Computed values

[r2SCAN+rVV10//rev-vdW-DF2] reaction AlH3(N(CH3)3)* → AlH3* + N(CH3)3* on Mo(110) precovered with 10.7 F per nm², surface cell area 1.12 nm² (remark: the same calculation in rev-vdW-DF2 missed its lab check on clean surfaces' barriers; the layer has a lower arrangement that the search missed; the barrier may be too high, as the path starts above the reactants' lowest state; the layer rearranges into a higher form than its reference, and a lower one may exist; only an estimate, as no saddle converged): energy of the transition state relative to the gas-phase reactant = -1.73 eV
[TASK] O-vacancy defect near the interface between Al2O3 and Al0.25Ga0.75N(0001), a-Al2O3 on Ga-face Al0.25Ga0.75N(0001), interface 1, 1.1 Å into the a-Al2O3, 2 Al + 1 Ga neighbours (remark: one site in one model; shallow levels aren't counted; a lower structure may be missing): stable charge with the Fermi level at the VBM of Al0.25Ga0.75N = 2 e, stable charge with the Fermi level at the CBM of Al0.25Ga0.75N = 0.00 e
[ωB97M-V//ωB97X-D3(BJ)] gas-phase dissociative ionization e⁻ + GaMe2(CF3) → GaMe(CF3)⁺ + CH3 + 2 e⁻ (remark: not checked against measurements): thermochemical threshold energy at 0 K = 10.27 eV
[DD-PBE0] H interstitial in amorphous In2O3, simulation cell of 180 atoms, sample ID 6, Fermi level at the conduction band bottom, energies vs. ½H2 (remark: a learned potential made the glass; not checked against measurements; includes a lasting rearrangement of the glass): formation energy at the most stable site (charge -1, as a hydroxyl beside two trapped electrons) = 0.28 eV
[DFT (LDA)] perovskite SrHfO3 with 1 Y for Hf and 1 interstitial H in 8 formula units, lowest arrangement found, stress-free, space group P1, pseudocubic axes a ≤ b ≤ c (remark: not checked against measurements; includes local shifts around the defects): mean polar displacement of Hf along a = 0.014 Å, mean polar displacement of Hf along b = 0.006 Å, mean polar displacement of Hf along c = 0.006 Å, ionic polarization from formal charges = 2.2 μC/cm²
[PBE0-D3(BJ)/SMD//B3LYP-D4] Si–N bond cleavage by HF2⁻ at SiF2-NH in the SiF2NH(SiH2NH)2 ring (silicon nitride cluster model) in aqueous solution, microsolvated by 3 extra waters, 1 mol/L etchant, associative route, not the most favorable path found (remark: this method missed its lab check; ωB97M-V's Si-N barriers are far below those from measured etch rates): Gibbs energy barrier at 25 °C (largest rise from the reactants or any minimum reached first) = 71.5 kJ/mol
[r2SCAN+rVV10] isolated slab with 6 metal-atom layers built from bulk P42/nmc ZrO2 in the (001) orientation, reference cell for hkl: 3.6 × 3.6 × 5.2 Å, O → NH substitutions per face: 1 per 26 Å² (remark: not checked against measurements; sensitive to the arrangement of H; the k-mesh can miss a band edge): electron affinity (from the bulk band edge, mean of both faces) = 2.55 eV
[transition-state theory on optB88-vdW//r2SCAN+rVV10] amorphous TiO2 with 4.1 OH/nm², reaction O-H* + Hf(MeCp)2Me(OMe) → O-Hf(MeCp)2Me* + MeOH (Hf(MeCp)2Me(OMe) = methoxo(methyl)bis(methylcyclopentadienyl)hafnium), 10 Pa gas pressure, 1.46 nm² cell (remark: r2SCAN+rVV10 missed its lab check on sticking probabilities; one patch of a glass that a learned potential made; with estimated vibrations): Arrhenius activation energy of the reaction from the adsorbed state (250 °C) = 0.33 eV, log10 of the rate constant of the reaction from the adsorbed state in s⁻¹ (250 °C) = 11.3, log10 of the reverse rate constant in s⁻¹ (250 °C) = 9.6, log10 of the reaction probability per collision (250 °C) = 0.0
[detailed balance with unit sticking on RPBE//rev-vdW-DF2] cyclo[CH(SiCl3)CHCHCHCH] adsorbed on Ni/Si-terminated NiSi(010) (axes b < a < c) (remark: the same calculation in rev-vdW-DF2 missed its lab check on binding energies): log10 of the desorption rate constant in s⁻¹ (200 °C) = 11.8, log10 of the desorption rate constant in s⁻¹ (300 °C) = 13.1, log10 of the desorption rate constant in s⁻¹ (400 °C) = 14.0
[r2SCAN+rVV10+SOC] free-standing monolayer antimonene (buckled honeycomb) (remark: such values missed their lab check): valence band maximum relative to the vacuum level = -4.80 eV
[r2SCAN+rVV10//rev-vdW-DF2] Rh(PF3)2 on the mixed aluminum/rhodium-terminated RhAl (110) surface (remark: the same calculation in rev-vdW-DF2 missed its lab check): formation energy (against Rh(s), HF(g), PH3(g) and H2(g)) = -5.98 eV
[r2SCAN+rVV10] initially bare Cu(111), after adsorbing 6.1 H per nm², 0.66 nm² cell (remark: from a provisional projection): mean ICOHP of the intact back bonds to Cu before the modification (surface Cu bonded to 1 H of the added atoms) = -0.86 eV, mean ICOHP of the intact back bonds to Cu after the modification (surface Cu bonded to 1 H of the added atoms) = -0.81 eV
[PBEsol on r2SCAN+rVV10 geometries] Pca2_1 HfO2 (011) slab in vacuum (8 cation layers), 1×2 slab, polar c axis, OH⁻ and H⁺ adsorbed on the positive and negative faces respectively, 1 of each per 74 Å² cell (remark: not checked against measurements): energy of the crystal that it was cut from relative to the bulk monoclinic (P21/c) phase = 60.0 meV per cation
[r2SCAN with semicore states] amorphous InGaZnO4 (cooled at 270 K/ps), O atom (bonded to 1 In, 1 Ga and 1 Zn at 1.80 to 2.13 Å), defect-free, quenched sample 6 (remark: such values missed their lab check; a learned potential made the glass): quadrupole coupling C_Q of ¹⁷O = 4.36 MHz
[DFT-r2SCAN] YAG (Y3Al5O12) (Ia-3d), Zn on Al's site, on the 24d site with 4 O neighbours at a mean 1.77 Å (remark: this charge state isn't settled): Bader charge of the Zn atom (defect charge +2) = 1.27 e, Bader charge of the Zn atom (defect charge -1) = 1.28 e
[RPBE on rescaled rev-vdW-DF2 geometries] substitutional F at the Ti site 3.8 Å below the Si/Ti-terminated Ti5Si3(0001) surface, F does not stay on-site when relaxed (remark: the same calculation in rev-vdW-DF2 missed its lab check on pure metals): substitution energy (F taken from gaseous HF minus ½ H2, Ti returned to solid Ti) = 3.82 eV
[RPBE//rev-vdW-DF2] the reaction Nb(CO)2* → Nb(CO)* + CO* on Si-terminated NbSi2(10-12) (remark: the barrier may be too low, as DFT didn't follow the whole path): activation barrier from the adsorbed reactant = 0.70 eV
[DFT-HSE06] alpha-quartz SiO2, point defect Ir_Si, overall spin moment 1 μB when the defect charge is +2, 0 μB when it is +1 (remark: the carrier changes its orbital on the way; such barriers missed their lab check, and real ones can be far lower): classical capture barrier from the configuration-coordinate curves (hole capture at charge +1) = 0.23 eV, Marcus capture barrier (hole capture at charge +1) = 0.21 eV
[PBE0-D3(BJ) on r2SCAN+rVV10 geometries] low-k organosilicate glass (SiCOH) with a 2:3 CH3:Si ratio (Si27C18O45H54 supercell), reaction Si-O + HBr → Si-Br + H-O of one molecule with one Si-O bond, scission of a representative 1.61 Å bond, with 4 O around the attacked silicon and 2 Si subtending 145° at the leaving oxygen (remark: the glass is a bond-switching model): computed gap of the cell at Γ (before the molecule comes) = 7.88 eV, computed gap of the cell at Γ (with the molecule beside it, before it reacts) = 7.69 eV, computed gap of the cell at Γ (at the transition state) = 7.26 eV, computed gap of the cell at Γ (in the product) = 7.79 eV
[optB88-vdW//rev-vdW-DF2] HCHO adsorbed on Mo/N-terminated β-Mo2N(001) (remark: the same calculation in rev-vdW-DF2 missed its lab check on binding energies): harmonic free energy of adsorption at 10 Pa (200 °C) = -0.99 eV, harmonic free energy of adsorption at 10 Pa (300 °C) = -0.72 eV, harmonic free energy of adsorption at 10 Pa (400 °C) = -0.46 eV
[RPBE//rev-vdW-DF2] Ir(MeCp)(cod) adsorbed on Ir(211), cod: 1,5-cyclooctadiene (remark: the same calculation in rev-vdW-DF2 missed its lab check on binding energies): harmonic free energy of adsorption at 10 Pa (200 °C) = 0.36 eV, harmonic free energy of adsorption at 10 Pa (300 °C) = 0.69 eV, harmonic free energy of adsorption at 10 Pa (400 °C) = 1.01 eV
[r2SCAN+rVV10 on rescaled rev-vdW-DF2 geometries] Pt(111) slab with a single Ag-for-Pt substitution at 4.6 Å depth (remark: the same calculation in rev-vdW-DF2 missed its lab check on pure metals): substitution energy (Ag taken from solid Ag, Pt returned to solid Pt) = 0.04 eV
[transition-state theory on r2SCAN+rVV10] bare Ru(0001), reaction [C4H7O]* + Hf(NMe2)4 → NMe2* + [C4H7O]Hf(NMe2)3* (Hf(NMe2)4 = tetrakis(dimethylamido)hafnium) at a full inhibitor layer of butanal (bound by butanal → C4H7O* + ½ H2; 3.8 per nm²), less one molecule per cell,, 1.57 nm² cell, gas at 10 Pa (remark: not checked against measurements; from a constrained structure, not a true saddle; the product can fall back, so it assumes a further step that takes 1 s; with estimated vibrations): log10 of the net rate per site in s⁻¹, ignoring competing reactions (150 °C) = 0.4, log10 of the net rate per site in s⁻¹, ignoring competing reactions (250 °C) = -1.8, log10 of the net rate per site in s⁻¹, ignoring competing reactions (350 °C) = -4.7
[ωB97M-V//PBE0-D3(BJ)] gas-phase reaction CoI2 + H2 → CoHI + HI (remark: not checked against measurements; spin-orbit coupling is treated only roughly): reaction enthalpy at 298 K = 162.4 kJ/mol, Gibbs energy of reaction at 298 K and 1 bar = 150 kJ/mol, Gibbs energy of reaction at 500 K and 1 bar = 140 kJ/mol, Gibbs energy of reaction at 700 K and 1 bar = 130 kJ/mol